bare Cu(111), ordered monolayer of the thiol C6H6S (R-SH → RS* + ½ H2, R = phenyl), 5.21 molecules per nm², 2 per cell by rev-vdW-DF2 (remark: this kind of calculation missed its lab check; without the metal adatoms that real thiolates bind; such tilts were far too large) => average tail tilt angle from the surface normal 17.5 °